{"compound": "HfMnPd14", "space_group": "P4/mmm", "system": "neutral Mn-on-Pd antisite (site 2 of 5), 32-atom cell, from the pure elements", "method": "PET-OMat-S (machine-learned potential)", "formation enthalpy [eV]": -0.86}
{"compound": "hafnium manganese germanide (HfMn6Ge6)", "space_group": "#191", "system": "neutral Mn antisite on the Ge site (site 1 of 3), relative to the pure elements, supercell of 39 atoms", "method": "DFT-PBEsol", "remark": "doubtful", "formation enthalpy [eV]": 1.10}
{"compound": "K3ReC4N4O2", "space_group": "P-1", "system": "neutral O vacancy, 28-atom cell, from the pure elements", "method": "vdW-DF2", "remark": "doubtful: it includes the strain energy of another functional's geometry", "formation enthalpy [eV]": 4.33}
{"compound": "Pd5AuAl6", "space_group": "P2/m", "system": "neutral Pd vacancy (site 2 of 3), 24-atom cell, from the pure elements", "method": "DFT (r2SCAN)", "formation enthalpy [eV]": 1.78}
{"compound": "strontium copper germanide (SrCuGe)", "space_group": "#187", "system": "neutral interstitial He atom, relative to the pure elements, supercell of 24 atoms", "method": "WC", "formation enthalpy [eV]": 0.93}
{"compound": "silver copper tin telluride (AgCuSnTe3)", "space_group": "#11", "system": "neutral vacant Cu site, relative to the pure elements, supercell of 24 atoms", "method": "DFT (LDA)", "remark": "doubtful: it includes the strain energy of another functional's geometry", "formation enthalpy [eV]": 0.61}
{"compound": "ordered MoS1.5Se0.5", "space_group": "#160", "system": "neutral vacant Mo site (site 4 of 4), relative to the pure elements, supercell of 36 atoms", "method": "r²SCAN+D3(BJ)+SOC", "remark": "doubtful: it includes the strain energy of another functional's geometry", "formation enthalpy [eV]": 5.97}
{"compound": "barium zinc silicide (Ba3Zn4Si4)", "space_group": "#71", "system": "neutral Zn interstitial, relative to the pure elements, supercell of 33 atoms", "method": "DFT-PBEsol", "formation enthalpy [eV]": 1.09}
{"compound": "Ga6PAs2Sb3", "space_group": "#1", "system": "neutral vacant Ga site (site 2 of 6), relative to the pure elements, supercell of 24 atoms", "method": "hybrid DFT (HSE06)", "remark": "doubtful: it includes the strain energy of another functional's geometry", "formation enthalpy [eV]": 2.69}
{"compound": "Nb2Rh2InSb", "space_group": "I-42d", "system": "neutral Rh-on-In antisite, 24-atom cell, from the pure elements", "method": "DFT-PBEsol", "remark": "doubtful", "formation enthalpy [eV]": 2.72}
{"compound": "intermetallic Mo2CoAl9", "space_group": "#1", "system": "neutral vacant Al site (site 1 of 5), relative to the pure elements, supercell of 36 atoms", "method": "SCAN+rVV10", "remark": "doubtful: it includes the strain energy of another functional's geometry", "formation enthalpy [eV]": 1.50}
{"compound": "potassium aluminum sulfide (KAlS2)", "space_group": "#5", "system": "neutral vacant K site, relative to the pure elements, supercell of 32 atoms", "method": "hybrid DFT (HSE06)", "remark": "doubtful: it includes the strain energy of another functional's geometry", "formation enthalpy [eV]": 4.31}